DFT results

We ran PBEsol on r2SCAN geometries on Mo_Cu in a-Cu$_{50}$Zr$_{50}$ (sample mean, one value per site) (remark: not checked against measurements; a learned potential made the glass; some hops differ from the host atom's; only 1 site gave a value; sites were chosen for an easy hop of the host's atom) and found that its energy gained on bringing a Cu vacancy from far away to a neighbouring site is 0.26 eV.

We ran r2SCAN+rVV10//rev-vdW-DF2 on the H-transfer step from adsorbed NH$_2$NH to the Rh(211) surface, NH$_2$NH* → NHNH* + H* (remark: not checked against measurements; the slab's lower magnetic state isn't used) and found that its reaction energy with each species adsorbed separately is -0.41 eV.

We ran ωB97M-V//ωB97X-D3(BJ) on gaseous PdBr⁺ (cation of: palladium monobromide) and found that its 2S+1 (ground state) is 3.

When tetrakis(dimethylamido)hafnium adsorbed on a full inhibitor layer of butyl(dimethylamino)dimethylsilane (bound by SiMe2(nBu)(NMe2) → SiC8H20N* + ½ H2; 2.0 per nm²), less one molecule per cell, on clean W(110) surface (1.48 nm² periodic slab model) is calculated with transition-state theory on optB88-vdW//r2SCAN+rVV10 (remark: not checked against measurements; with estimated vibrations), the Arrhenius activation energy E$_a$,des for desorption of the intact molecule, T = 250 °C is 0.93 eV, the log10(k$_{des}$/s⁻¹) for molecular desorption at 150 °C is 8.0, the log10(k$_{des}$/s⁻¹) for molecular desorption at 250 °C is 10.2 and the log10(k$_{des}$/s⁻¹) for molecular desorption at 350 °C is 11.6.

When Pca2₁ Hf$_{0.5}$Zr$_{0.5}$O$_2$ with Sc on 12.5% and Ta on 12.5% of the cation sites (zero pressure, one Hf$_{12}$Zr$_{12}$Sc$_4$Ta$_4$O$_{64}$ SQS) is calculated with r2SCAN+rVV10, the calculated density is 8.116 g/cm3 and the effective phonon frequency of the polar modes is 309 cm^-1.

We ran harmonic transition-state theory on RPBE//rev-vdW-DF2 on the reaction Si2H6* → SiH3SiH2* + H* on Si-terminated CoSi2(111) precovered with 3.6 CO per nm² (1.12 nm² cell) (remark: the reactant is unbound in this method, so this means little) and found that its log10 of the forward rate constant in s⁻¹ at 200 °C is 2.9, its log10 of the forward rate constant in s⁻¹ at 300 °C is 4.4 and its log10 of the forward rate constant in s⁻¹ at 400 °C is 5.5.

We ran HSE06 hybrid DFT on an Al–vacancy defect pair (AlSi–VSi) in elemental silicon (Si) (charge -2, spin 1/2, about C2h symmetry, nucleus: Si with 4 Si at 2.35 to 2.36 Å, 3.97 Å from the atom with the most spin, mean of 4 alike) and found that its integrated spin magnetization in the atom's Voronoi volume is 0.014 electrons, its s-projected spin magnetization within the atom's PAW sphere is 0.001 electrons and its p-projected spin magnetization within the atom's PAW sphere is 0.006 electrons.

When gaseous ReO⁺ (quintet, cation of: rhenium monoxide) is calculated with r2SCAN-D4//ωB97X-D3(BJ) (remark: a ground state's spin is unsure), the ΔE(quintet → triplet) excluding zero-point energy is 0.25 eV.

We ran r2SCAN meta-GGA on Co on the Hf site (CoHf) in monoclinic hafnium dioxide and found that its Co site-projected magnetic moment inside the PAW augmentation sphere, defect charge -2 is 2.69 μ_B and its Co site-projected magnetic moment inside the PAW augmentation sphere, defect charge -3 is 2.00 μ_B.

When ML NbOCl$_2$ (structure type: NbOI$_2$) (at +2% strain along the metal-oxygen chain axis with the other axis held, in a form with no polar shift, on the polar form's lattice) is calculated with r2SCAN+rVV10 (remark: not checked against measurements), the relative energy (polar phase set to zero) is 160.75 meV per 8-atom cell.

When N on O's site in amorphous In-Ga-Zn oxide (In:Ga:Zn = 1:4:1) (at an O site originally bonded to Ga at 1.83 Å, Ga at 1.92 Å, Ga at 2.15 Å, Fermi level at the conduction band minimum, against ½N2 and ½O2) is calculated with DD-PBE0 (remark: a learned potential made the glass; not checked against measurements, and a related check on crystals missed; one site in one model; includes a lasting rearrangement of the glass), the energy of formation for charge state +1 is 6.03 eV.

When the elementary step Mo(CH2CHCH2)(CO)2* + * → Mo(CO)2* + CH2CHCH2* on Mo(110) is calculated with RPBE//rev-vdW-DF2 (remark: the barrier may be too low, as DFT didn't follow the whole path), the intrinsic activation energy of the surface step, from the adsorbed reactant is 0.82 eV.

When the initial uptake of SiCl4 with no inhibitor on bare (100)-oriented Si substrate with p(2×2)-ordered buckled dimers vs. an a-Al$_2$O$_3$ substrate with 7.2 surface OH groups/nm² (precursor supplied at 10 Pa) is calculated with transition-state theory on HSE06-D3(BJ)//r2SCAN+rVV10 (no better than guessing on published processes) (remark: r2SCAN+rVV10 missed its lab check on sticking probabilities; first steps on ideal surfaces, not a film's selectivity; one patch of a glass that a learned potential made; the slab has a lower form; this approach missed its lab check on selectivity; uptake on Al2O3 may be too high; uptake on bare Si may be too low), the Δlog₁₀(uptake rate) at 400 °C (bare Si minus Al$_2$O$_3$) is -2.0, the Δlog₁₀(uptake rate) at 500 °C (bare Si minus Al$_2$O$_3$) is -1.9 and the Δlog₁₀(uptake rate) at 600 °C (bare Si minus Al$_2$O$_3$) is -1.8.

When the extrinsic stacking fault (ESF) on (111) in cubic aluminium (Al) (Fm-3m, cubic) is calculated with r2SCAN meta-GGA (remark: rough), the dilatation normal to the fault plane is 0.04 Å.

When the reaction Al(N(CH3)2)Cl* → AlCl* + N(CH3)2* on Al-terminated Al3Ti(110) is calculated with harmonic transition-state theory on rev-vdW-DF2 (remark: this method missed its lab check on barriers), the log10 of the forward rate constant in s⁻¹ at 200 °C is 3.3, the log10 of the forward rate constant in s⁻¹ at 300 °C is 5.1, the log10 of the forward rate constant in s⁻¹ at 400 °C is 6.4 and the log10 of the reverse reaction rate per site in s⁻¹ at unit coverages and 300 °C is 8.5.

We ran r2SCAN meta-GGA on a N–N defect pair (N$_{i}$–N$_{i}$) in aluminium nitride (AlN) (charge state 0) and found that its Bader charge of one N atom 3.1 Å from the defect center is -2.39 e, its Bader charge of one N atom 3.2 Å from the defect center is -2.37 e, its Bader charge of one Al atom 3.3 Å from the defect center is 2.40 e and its Bader charge of one Al atom 4.1 Å from the defect center is 2.39 e.

We ran HSE06 hybrid DFT on O_i in a-Ga-Zn-O (Ga:Zn = 1:5) (peroxo species when q = 0, r(O–Zn) = 1.93, 2.08 Å and, for the partner atom, r(O′–Zn) = 1.94, 1.98 Å) (remark: a learned potential made the glass; not checked against measurements, and a related check on crystals missed; one site in one model; includes a lasting rearrangement of the glass) and found that its transition level (0/-2) above E$_v$ is 1.32 eV.

We ran r2SCAN+rVV10 on a short-circuited Rh(111)/wurtzite ZnO(0001)/Rh(111) capacitor (8 cation planes thick, fcc Rh strained to fit the film, abrupt single-domain model, at the interface that the polarization points away from) (remark: not checked against measurements) and found that its number of contacts per unit area between film O and electrode Rh atoms is 11.1 per nm², its shortest O(film)–Rh(electrode) distance is 2.15 Å, its interatomic distance averaged over O(film)···Rh(electrode) contacts is 2.16 Å, its number of contacts per unit area between film Zn and electrode Rh atoms is 22.2 per nm², its shortest Zn(film)–Rh(electrode) distance is 2.67 Å and its interatomic distance averaged over Zn(film)···Rh(electrode) contacts is 3.06 Å.

We ran r2SCAN ΔSCF on the nearest metal to an H on metal at an O vacancy holding one H (charge +1) in amorphous multicomponent oxide with In, Ga and Zn cations in a mole ratio of 4:2:3 (remark: not checked against measurements; a learned potential made the glass; without the cell's charged background, about 0.2 eV higher per unit of positive charge) and found that its mean In 3d core-level binding-energy shift over 7 In sites (relative to the In mean in the defect-free film) is 0.16 eV, its min. ΔBE(In 3d) (7 In sites, vs. mean In BE of the defect-free film) is -0.27 eV, its In 3d BE shift vs. the defect-free film's In mean (highest of 7 sites occupied by In) is 0.68 eV, its chemical shift of the In 3d binding energy with respect to its average in the defect-free film, averaged over the 4 In atoms bound to 4 O and 1 H is 0.29 eV and its chemical shift of the In 3d binding energy with respect to its average in the defect-free film, averaged over the 3 In atoms bound to 5 O and 1 H is -0.02 eV.

When the gas-phase dissociative ionization e⁻ + SiCl3(OtBu) → SiCl3 + OtBu⁺ (rearranged) + 2 e⁻ is calculated with ωB97M-V//ωB97X-D3(BJ) (remark: not checked against measurements), the thermodynamic threshold energy at 0 K is 10.97 eV.

We ran B3LYP-D4/C-PCM on the first intermediate in the aqueous cleavage of the In-P bond of In(OH)2(H2O)-PH2 (a cluster model of InP) by acetic acid (3 further explicit waters, etchant at 1 mol/L, a path on which the metal first binds the new group; at this point: with the bond whole and a new group other than water on the metal) and found that its interatomic distance r(In-P) for the bond to the departing group is 2.499 Å.

When P21/c Hf$_{0.5}$Zr$_{0.5}$O$_2$ with 9.38% of the cations replaced by Sr, charge-balanced by O vacancies at 4.69% site concentration (zero pressure, one Zr$_{15}$Hf$_{14}$Sr$_3$O$_{61}$ SQS) is calculated with r2SCAN+rVV10, the mean BEC of Sr is 2.61 e, the mean BEC of Hf is 5.09 e, the mean BEC of Zr is 5.20 e and the mean BEC of O is -2.57 e.

We ran rev-vdW-DF2 on cyclo[CH(SiH2)CHCHCHCH] adsorbed on Sc/Si-terminated ScSi(010) (axes c < a < b) (remark: the program warned about an electronic state) and found that its net Bader charge of the adsorbate is -0.90 e, its work function change upon adsorption at one adsorbate per 1.16 nm² is 0.25 eV and its upper end of the adsorbate's harmonic vibrational spectrum is 3113 cm^-1.

We ran RPBE on r2SCAN+rVV10 geometries on FE HfO$_2$(001) (Pca2_1) between Si-terminated NiSi$_2$(001) plates with no voltage across them (8-cation-layer film, CaF2-type NiSi$_2$ electrodes strained to the film's lattice, monodomain, sharp interfaces, polarization referenced to the cubic fluorite phase) (remark: not checked against measurements; the electrode is strained by up to 6.7%; an electrode reconstructed) and found that its E$_z$ in the film (+z along the out-of-plane polarization) is -1.2 MV/cm.